First-principles data

PBEsol ΔSCF on r²SCAN+rVV10 geometries run on hydroxylated wurtzite ZnO(0001) (5.6 bridging OH/nm²), surface Zn atom (bonded to 4 O, and to N of the adsorbate; 0.7 Å below the adsorbate-free surface's top heavy atom) beside the adsorbed product of the step O-H* + Sn(NMe2)4 → O-Sn(NMe2)3* + HNMe2, coverage = 0.92/nm2 (remark: its lab check passed, but had no case like this; the slab has an unscreened polarization field; the slab's own field lowers the top's lines by roughly 0.2 eV against the substrate's; the product may have lower forms) finished: Zn 2p3/2 relative binding energy (substrate line set to zero) = -0.03 eV
PBEsol ΔSCF on r²SCAN+rVV10 geometries run on bare amorphous InGaZnO4, surface Zn atom (bonded to 3 O, and to O of the adsorbate; 1.5 Å below the adsorbate-free surface's top heavy atom) beside intact adsorbed AlMe2(OiPr), coverage 0.86 per nm² (remark: its lab check passed, but had no case like this; one small patch, and a learned potential made the glass) finished: Zn 2p3/2 relative binding energy (substrate line set to zero) = 0.10 eV